First-principles data

Co<sub>2</sub>PtSi<sub>2</sub>, (100)-oriented slab, thickness ≈ 13 Å, indices referred to the ordered cell, Ru substituted for the outermost Co; PBEsol; nearest-neighbor distance averaged over all atoms 2.360 Å; vertical height h between the lowest and highest atoms 11.90 Å; minimum distance d<sub>min</sub> from a substitution site to any atom in the rest of the slab 2.353 Å
Cs<sub>4</sub>Cl<sub>3</sub>Br [I4/mmm, #139], (100) slab, 10.5 Å thick film; HSE06; nearest-neighbor distance averaged over all atoms 3.500 Å; separation of the film's two opposite outermost atomic planes 7.274 Å; minimum nearest-neighbour distance 3.470 Å
Ba<sub>2</sub>Sr<sub>6</sub>Ca [C2/m, #12], (100) slab, 12.5 Å thick film; r2SCAN; nearest-neighbor distance averaged over all atoms 4.191 Å; separation of the film's two opposite outermost atomic planes 11.03 Å; minimum nearest-neighbour distance 4.099 Å
Ni<sub>2</sub>CuAl<sub>4</sub> [R-3m, #166], (11-20) slab, 6.1 Å thick film; r2SCAN; nearest-neighbor distance averaged over all atoms 2.427 Å; separation of the film's two opposite outermost atomic planes 4.245 Å; minimum nearest-neighbour distance 2.339 Å
Ti<sub>4</sub>CuZn [P4/mmm, #123], (110) slab, 4.1 Å thick film; r2SCAN; nearest-neighbor distance averaged over all atoms 2.576 Å; separation of the film's two opposite outermost atomic planes 3.306 Å; minimum nearest-neighbour distance 2.488 Å
Co2Ni [I41/amd], (001) surface, 20.7 Å film; PBEsol; nearest-neighbor distance averaged over all atoms 2.423 Å; separation of the film's two opposite outermost atomic planes 18.85 Å; minimum nearest-neighbour distance 2.390 Å
KAlS<sub>2</sub> [C2/c, #15], (001) slab, 10.1 Å thick film; HSE06; nearest-neighbor distance averaged over all atoms 2.454 Å; separation of the film's two opposite outermost atomic planes 9.020 Å; minimum nearest-neighbour distance 2.093 Å
Te [Pm-3m, #221], (111) slab, 9.1 Å thick film; r2SCAN; nearest-neighbor distance averaged over all atoms 3.054 Å; separation of the film's two opposite outermost atomic planes 6.739 Å; minimum nearest-neighbour distance 3.021 Å
CrRu3 [P63/mmc], (10-10) surface, 11.5 Å film; r2SCAN; nearest-neighbor distance averaged over all atoms 2.534 Å; separation of the film's two opposite outermost atomic planes 10.63 Å; minimum nearest-neighbour distance 2.444 Å
Hf<sub>2</sub>TaSe<sub>6</sub> [R-3, #148], ultrathin sheet, number of layers: 3; r²SCAN+D3(BJ); nearest-neighbor distance averaged over all atoms 2.617 Å; vertical height h between the lowest and highest atoms 15.63 Å; average layer spacing d<sub>avg</sub> 6.224 Å
IrAu<sub>2</sub>Zn<sub>5</sub> [I4/mmm, #139], (100) slab, 4.0 Å thick film; r2SCAN; nearest-neighbor distance averaged over all atoms 2.572 Å; minimum nearest-neighbour distance 2.450 Å
Ca3Mg2In3 [Immm], (010) surface, 9.8 Å film; r2SCAN; nearest-neighbor distance averaged over all atoms 3.112 Å; separation of the film's two opposite outermost atomic planes 8.212 Å; minimum nearest-neighbour distance 2.925 Å
Y2Ag2Sn [P4/mbm], (100) surface, 7.6 Å film; r2SCAN; nearest-neighbor distance averaged over all atoms 2.918 Å; separation of the film's two opposite outermost atomic planes 6.215 Å; minimum nearest-neighbour distance 2.810 Å
Y<sub>2</sub>LuScO<sub>6</sub> [P2<sub>1</sub>/c, #14], (010) slab, 5.5 Å thick film; HSE06; nearest-neighbor distance averaged over all atoms 2.092 Å; separation of the film's two opposite outermost atomic planes 4.301 Å; minimum nearest-neighbour distance 1.979 Å
RbAu3Si [R3m], (11-20) surface, 13.6 Å film; PBEsol; nearest-neighbor distance averaged over all atoms 2.580 Å; separation of the film's two opposite outermost atomic planes 13.76 Å; minimum nearest-neighbour distance 2.334 Å
CuBiO3, (100) film, about 10 Å thick (on the ordered crystal's own axes), with Sb for the outermost Bi; PBEsol; nearest-neighbor distance averaged over all atoms 1.946 Å; vertical height h between the lowest and highest atoms 8.658 Å; minimum distance d<sub>min</sub> from a substitution site to any atom in the rest of the slab 2.000 Å
TiV<sub>3</sub> [P4/nmm, #129], (101) slab, 8.7 Å thick film; r2SCAN; nearest-neighbor distance averaged over all atoms 2.530 Å; separation of the film's two opposite outermost atomic planes 7.731 Å; minimum nearest-neighbour distance 2.399 Å
CsCuCoS<sub>2</sub> [I-4m2, #119], (100) slab, 3.8 Å thick film; PBEsol; nearest-neighbor distance averaged over all atoms 2.388 Å; separation of the film's two opposite outermost atomic planes 4.430 Å; minimum nearest-neighbour distance 2.099 Å
MgCd<sub>2</sub>SSe<sub>2</sub> [Cmc2<sub>1</sub>, #36], (100) slab, 12.6 Å thick film; HSE06; nearest-neighbor distance averaged over all atoms 2.536 Å; separation of the film's two opposite outermost atomic planes 10.82 Å; minimum nearest-neighbour distance 2.468 Å
BaV<sub>2</sub>O<sub>6</sub> [P2<sub>1</sub>/c, #14], (010) slab, 5.3 Å thick film; r2SCAN; nearest-neighbor distance averaged over all atoms 1.778 Å; separation of the film's two opposite outermost atomic planes 5.319 Å; minimum nearest-neighbour distance 1.623 Å
RhCo5Ni2 [Pmmn], (100) surface, 10.1 Å film; PBEsol; nearest-neighbor distance averaged over all atoms 2.427 Å; separation of the film's two opposite outermost atomic planes 8.106 Å; minimum nearest-neighbour distance 2.393 Å
Sn<sub>2</sub>Ge<sub>3</sub>Se<sub>4</sub>Te [Cm, #8], (010) slab, 4.1 Å thick film; HSE06; nearest-neighbor distance averaged over all atoms 2.601 Å; separation of the film's two opposite outermost atomic planes 2.506 Å; minimum nearest-neighbour distance 2.513 Å
K2IrBr6 [C2/m], (001) surface, 17.8 Å film; r2SCAN; nearest-neighbor distance averaged over all atoms 2.683 Å; separation of the film's two opposite outermost atomic planes 15.45 Å; minimum nearest-neighbour distance 2.460 Å
Sc<sub>4</sub>Pt<sub>2</sub>CuZn, (11-20)-oriented slab, approx. thickness: 9 Å, orientation: {110} (parent cubic basis), substitution: Au for outermost Cu; PBEsol; nearest-neighbor distance averaged over all atoms 2.696 Å; vertical height h between the lowest and highest atoms 7.159 Å; minimum distance d<sub>min</sub> from a substitution site to any atom in the rest of the slab 2.797 Å